Computed values

Sr2PaN3 (space group C2/m, No. 12) / HSE06 / calculated smallest valence-to-conduction band separation at the same k-point: 2.46 eV / calculated band gap with SOC: 2.21 eV
Li6ZnGeSi2Te2Se8 (space group P21, No. 4) / HSE06 / calculated smallest valence-to-conduction band separation at the same k-point: 2.75 eV / calculated band gap with SOC: 2.46 eV
NaCaSbO4 (space group Pbcn, No. 60) / HSE06 / calculated smallest valence-to-conduction band separation at the same k-point: 4.44 eV / calculated band gap with SOC: 4.44 eV
ordered HfTe0.5Se1.5 (space group P-3m1, No. 164) / HSE06 / calculated smallest valence-to-conduction band separation at the same k-point: 0.65 eV / calculated band gap with SOC: 0.27 eV
CaHfN2 (space group P63/mmc, No. 194) / HSE06 / calculated smallest valence-to-conduction band separation at the same k-point: 2.25 eV / calculated band gap with SOC: 1.65 eV
Mg6ZnAlSbTe7 (space group Pm, No. 6) / HSE06 / calculated smallest valence-to-conduction band separation at the same k-point: 2.64 eV
InNbO4 (space group P2/c, No. 13) / r²SCANh / calculated smallest valence-to-conduction band separation at the same k-point: 4.79 eV / density: 6.28 g/cm3
InGa3(BO3)4 (space group R32) / HSE06 / calculated smallest valence-to-conduction band separation at the same k-point: 4.72 eV